First-principles data

Crystal, Space group, System, Functional, Result, expt.
Ca2ThI6, #156, -, r2SCAN+rVV10, V/N 38.6 Å^3/atom, -
CsCo2O4, #82, -, r2SCAN+U, mass per unit volume 3.81 g/cc, -
NaCaScO3, #12, -, DFT-r2SCAN, compression modulus 123 GPa, -
SnO·2H2O, Cmc21, -, r2SCAN+rVV10, mass per unit volume 3.25 g/cc; E_hull (compound itself excluded from the hull) 90 meV atom⁻¹; cohesive energy of the solid 3.75 eV per atom, -
trihafnium tetranitride, #62, -, DFT-r2SCAN, mass per unit volume 11.60 g/cc; E_hull (compound itself excluded from the hull) -84 meV atom⁻¹; cohesive energy of the solid 7.34 eV per atom, "Hf3N4 (cubic (c-Hf3N4), I-43d): density 13.06 g/cm³"
LaInSe2, #38, -, HSEsol, calculated electronic band gap 0.26 eV, -
rock salt yttrium monobismuthide, -, -, r2SCAN+rVV10, total magnetic moment per atom 0.00 μB per atom, -
Ba2TiTeO6, #99, -, DFT-HSE06, calculated electronic band gap 3.29 eV, -
KAgNb2O6, R3m, -, DFT-r2SCAN, V/N 12.8 Å^3/atom, -
Na(HF)2F·H2O, C2221, -, r2SCAN+rVV10, E_f -1.79 eV per atom, -
Zr2Cu3Al, #194, spin-unpolarized, DFT-r2SCAN, mass per unit volume 7.09 g/cc; cohesive energy of the solid 4.72 eV per atom; density of states at the Fermi level 0.666 per eV per atom, -
CsFeF3, #65, -, r2SCAN+U, mass per unit volume 5.24 g/cc; E_hull (compound itself excluded from the hull) 19 meV atom⁻¹, -
YNi2Zn2, #139, -, DFT-r2SCAN, E_f -0.29 eV per atom, -
antifluorite dipotassium selenide, #225, -, DFT-HSE06, calculated lowest direct bandgap 3.20 eV, -
ordered Mg0.5Hg0.5I, #164, -, r2SCAN+rVV10, V/N 35.4 Å^3/atom, -
K3P, P63/mmc, -, r2SCAN+rVV10, shear modulus μ 8 GPa; tensile modulus 21 GPa, -
SbAsF8, #11, -, r2SCAN+D4, mass per unit volume 3.82 g/cc; E_hull (compound itself excluded from the hull) -5 meV atom⁻¹, -
Mo2Sb3Se4, P3, no spin, r2SCAN+rVV10, V/N 26.7 Å^3/atom, -
CsMgCd, #215, -, DFT-r2SCAN, V/N 48.0 Å^3/atom, -
KNbS2, #194, -, HSEsol, calculated lowest direct bandgap 1.62 eV; mass per unit volume 4.23 g/cc; E_hull (compound itself excluded from the hull) -16 meV atom⁻¹, -
ordered KMoBr2.5Cl1.5, #5, -, rev-vdW-DF2, E_f -1.13 eV per atom, -
Co5Fe4Ge3O16, #115, -, DFT-r2SCAN, V/N 10.4 Å^3/atom, -
yttrium orthoborate, #167, -, DFT-HSE06, calculated lowest direct bandgap 7.05 eV, -
Sc2Ni, #140, -, DFT-PBE, mass per unit volume 4.28 g/cc; E_hull (compound itself excluded from the hull) 61 meV atom⁻¹; cohesive energy of the solid 4.64 eV per atom; density of states at the Fermi level 1.91 per eV per atom, -